O/Ir(111) adlayer, O areal density 15.5 atoms nm⁻²; RPBE on rescaled rev-vdW-DF2 geometries (remark: the same calculation in rev-vdW-DF2 missed its lab check on pure metals; metastable, as a structure with a displaced host atom lies lower); integral adsorption energy per O atom relative to gaseous H2O − H2, negative if exothermic: 1.67 eV